First-principles data

In2GaSb3 (P-3m1) by PBE -> mean atomic volume 27.4 Å³/atom
ordered YTa0.5Nb0.5O4 (P2), P = 8 GPa by PET-OMAD-S (machine-learned potential) -> mean atomic volume 11.5 Å³/atom